DFT results

We ran PET-OMat-S+D3(BJ) (machine-learned potential) on Sn2TeSe6 [C2/m] and found that its formation energy from the elements is -0.3 eV/atom.

We ran HSE06 on the (010) surface of SrCaO4 [C2/m] (4.7 Å film) and found that its calculated minimum direct band gap is 3.739 eV.

We ran PET-MAD-S 1.6 (machine-learned potential) on Va_Cu^{0} (next to 4 Ag and 8 Cu) in Cu3Ag [P4/mmm] (Cu-rich case, periodic cell with 32 atoms) and found that its E_f is 0.9 eV.

When cubic perovskite NbBaO3 [Pm-3m] is calculated with rSCAN (remark: doubtful: the k-mesh, or the interpolation on it, may be too coarse), the electronic density of states near the Fermi level (within about 0.4 eV) is 0.291 states/eV per atom.